Calculated properties

* F added to a threefold-coordinated Si atom (bonded to three C) near the 4H-SiC(0001)–Al2O3 interface, distance from interface 1 0.9 Å, within 4H-SiC, (0001) Si-face in contact with Al2O3: r2SCAN meta-GGA (remark: one site in one model; the site was built around H, so may be tight; a lower structure may be missing; not checked against measurements) binding energy (positive if bound) relative to interstitial F 4.8 Å into the 4H-SiC (Fermi level at the VBM of 4H-SiC) 5.87 eV